r2SCAN+DMFT at 1200 K with a fixed double counting, paramagnetic, with an assumed rate for phonons gives D03 Fe3Al (double counting: fixed, bands: r2scan, kelvin: 1200) an electrical resistivity ρ of the paramagnetic phase at 1200 K from DMFT of 217 uOhm cm and a S(1200 K) from paramagnetic DMFT of -25 μV/K.